DFT results

1. otherwise clean Si(001)-(2×1) with one subsurface C atom directly below the reaction site, reaction H* + H* → H2(g) (recombinative desorption) at the two atoms of one dimer (Si-H and Si-H), in-plane supercell area 2.36 nm²: HSE06-D3(BJ)//r²SCAN+rVV10 (remark: not checked against measurements) energy of reaction to the separated products 2.28 eV, reaction energy, final state = products on the surface before desorption 2.18 eV, ΔE_des of the gaseous product 0.10 eV
2. amorphous In-Ga-Zn oxide (In:Ga:Zn = 1:2:1), H atom (neighbours Zn at 1.67 Å (which has 3 O), Ga at 1.86 Å (5 O); nearest O at 2.45 and 2.55 Å) at interstitial H (charge -1; as H on metal; nearest metals Zn at 1.7 Å, Ga at 1.9 Å, Ga at 2.5 Å, Ga at 2.8 Å and Zn at 3.1 Å): r2SCAN (remark: such values missed their lab check, which had only other elements; a learned potential made the glass; usually not the lowest form at this charge; includes a lasting rearrangement of the glass) ²H NMR quadrupolar coupling parameter C_Q 0.051 MHz, quadrupolar asymmetry 0.31
3. amorphous Si40O70 cell representing SiOₓ at x = 1.75, reaction Si-Si + HF → Si-F + H-Si of one molecule with one Si-Si bond, at one 2.38 Å bond picked as typical, with the attacked Si bonded to 3 O and 1 Si, and the leaving Si to 3 O and 1 Si at angles of 109°, 110° and 117° to the bond, before the molecule comes: r²SCAN+rVV10 (remark: the glass is a bond-switching model) Bader charge on the attacked Si atom 2.52 e, AIM charge on the departing silicon atom 2.40 e
4. the gas-phase reaction Y(tBu)Cl2 → YCl2 + tBu: a collision-limit estimate on PBE0-D3(BJ) (remark: not checked against measurements) log10 of an upper bound on the high-pressure rate constant in s⁻¹ at 200 °C -6.4, log10 of an upper bound on the high-pressure rate constant in s⁻¹ at 300 °C -1.9, log10 of an upper bound on the high-pressure rate constant in s⁻¹ at 400 °C 1.2